In3CuAs2Se2 (#35)
functional: r²SCAN+rVV10
density: 5.65 g/cm³
energy above competing phases: 19 meV/atom
cohesive energy: 3.38 eV/atom
states at Fermi level: 0.00 per eV per atom

K3YF6 (P21/c)
functional: r²SCAN
density: 2.88 g/cm³
energy above competing phases: 22 meV/atom
cohesive energy: 4.77 eV/atom

AuCdCsS2 (#67)
functional: r²SCAN
density: 5.84 g/cm³
energy above competing phases: -12 meV/atom
cohesive energy: 3.09 eV/atom

Co7CaB16O32 (#5)
functional: r²SCAN+U
density: 4.18 g/cm³
energy above competing phases: 62 meV/atom

Al4IrSrSi2 (#123)
functional: r²SCAN
density: 4.99 g/cm³
energy above competing phases: -47 meV/atom
cohesive energy: 4.69 eV/atom
states at Fermi level: 0.21 per eV per atom

AlSrSiN3 (#9)
functional: r²SCAN+rVV10
density: 4.21 g/cm³
energy above competing phases: 1 meV/atom
cohesive energy: 5.68 eV/atom
measured: AlSrSiN3 (orthorhombic, Cmc21): density = 4.145 g/cm³ (calculated from X-ray cell)

Cs2O2 (Immm)
functional: r²SCAN
density: 4.70 g/cm³
energy above competing phases: -62 meV/atom
cohesive energy: 2.91 eV/atom
measured: density = 4.74 g/cm³ (powder, X-ray density)

NiCoSi (#62)
functional: r²SCAN
density: 7.59 g/cm³
energy above competing phases: 6 meV/atom
cohesive energy: 5.08 eV/atom
states at Fermi level: 0.34 per eV per atom